First-principles data

| crystal | symmetry | case | method | remark | work function [eV] |
|---|---|---|---|---|---|
| rhombohedral Zn2Ca2SrSi2 (11-20) surface | R-3m, rhombohedral | 6.3 Å film | HSE06 hybrid DFT | - | 3.5 |
| trigonal Zn2Ag2MgSr (11-20) surface | P-3m1, trigonal | 9.0 Å film | r2SCAN meta-GGA | - | 3.6 |
| orthorhombic IrY3 (100) surface | Pnma, orthorhombic | 10.7 Å film | DFT (PBEsol) | - | 3.2 |
| tetragonal Ta2TiSi2 (100) surface | P4/mbm, tetragonal | 6.6 Å film | r2SCAN meta-GGA | - | 4.3 |
| trigonal Cu2YAs2 (11-20) surface | P-3m1, trigonal | 6.0 Å film | DFT (PBEsol) | - | 4.4 |
| tetragonal Al2ZrSi (100) surface | I4/mmm, tetragonal | 9.6 Å film | r2SCAN meta-GGA | - | 4.5 |
| Sc3NiZn2 | Cmmm | (010) surface, 6.9 Å film | rVV10 | - | 4.1 |
| rhombohedral AgPt2B (11-20) surface | R3m, rhombohedral | 6.0 Å film | DFT (PBEsol) | - | 5.1 |
| ZnBa2 | - | (110) film, about 12 Å thick | HSE12 | - | 2.5 |
| monoclinic Cu5Sb (010) surface | C2/m, monoclinic | 3.7 Å film | DFT-LDA | - | 4.4 |
| rhombohedral Al4Cu (10-11) surface | R-3m, rhombohedral | 9.7 Å film | HISS | - | 4.2 |
| rock-salt tin monoarsenide (110) surface | Fm-3m, cubic | 4.0 Å film | r2SCAN+rVV10 | - | 5.1 |
| CaNi4Si6 | I-42m | (001) surface, 12.6 Å film | DFT (PBEsol) | - | 4.4 |
| trigonal Ru6Nb2TaTi3 (10-10) surface | P-3m1, trigonal | 7.6 Å film | HISS | - | 3.5 |
| tetragonal PbAu2Y2 (100) surface | P42/mnm, tetragonal | 15.9 Å film | DFT (PBEsol) | - | 3.5 |
| tetragonal Sc2Y2Ge2N (100) surface | I4/mmm, tetragonal | 4.3 Å film | DFT-LDA | - | 3.0 |
| trigonal ZrHfO (11-20) surface | P3m1, trigonal | 4.8 Å film | DFT (PBEsol) | - | 3.2 |
| tetragonal Cu2Ag (110) surface | I4/mmm, tetragonal | 3.8 Å film | DFT (PBEsol) | doubtful | 4.7 |
| MnSb2 | Pa-3 | (001) surface, 12.9 Å film | DFT (PBEsol) | - | 4.2 |
| hexagonal V2ScB6 (10-10) surface | P6/mmm, hexagonal | 9.1 Å film | DFT (PBEsol) | - | 5.4 |
| NbNiGe | Pnma | (010) surface, 3.7 Å film | SG4 | - | 4.4 |
| monoclinic Sn3AuSb (001) surface | P21/c, monoclinic | 12.0 Å film | WC | - | 3.9 |
| NaCl-type ruthenium monohydride (110) surface | - | 9.8 Å film | DFT (PBEsol) | - | 4.5 |
| monoclinic Sn2Pd4Ca3 (010) surface | C2/m, monoclinic | 6.8 Å film | r2SCAN+SOC | - | 3.6 |